Computed values

Formula & System & Theory & Remark & Result \\
\hline
perovskite cell of 4 SrTiO3 units with co-substitution of 1 Sr by La and 1 Ti by Al & lowest arrangement found, (111) film at +2% biaxial strain, space group P1, pseudocubic axes a ≤ b ≤ c & LDA & not checked against measurements; functionals disagree on how polar it is; for one orientation of the dopants; the cell is polar, so this may be a frozen ferroelectric's response; omits the quantum motion that keeps real SrTiO3 non-polar; includes local shifts around the defects & ionic contribution to the polarization based on formal charges 3.3 μC/cm2 \\
w-AlN:In with In at 16.7% of cation sites & (0001) film, +3% epitaxial strain, one Al40In8N48 SQS supercell & r2SCAN+rVV10 & - & unit-cell volume per cation site 23.13 Å3; unit-cell c/a ratio 1.532; mean u parameter 0.3894; in-plane film stress, averaged over the two in-plane directions (tensile > 0) 11.6 GPa \\
gas-phase reaction [InMe2(OiPr)]2 → 2 InMe2(OiPr) & - & a collision-limit estimate on PBE0-D3(BJ) & not checked against measurements & upper bound on log10(k∞/s⁻¹) at 200 °C -1.5; upper bound on log10(k∞/s⁻¹) at 300 °C 2.4; upper bound on log10(k∞/s⁻¹) at 400 °C 5.2 \\
the gas-phase dissociative electron attachment e⁻ + AsH(NH2) → As(NH2)⁻ + H & - & PBE0-D3(BJ)//ωB97X-D3(BJ) & not checked against measurements & thermodynamic energy threshold E_thr at 0 K 2.17 eV \\